Simulation summary

Ti2TaRuAl4 (space group Pmm2), Sc substituting for Ta, 1 in 4; DFT (r2SCAN); DOS within ~0.4 eV of E$_F$ 0.646 states/eV per atom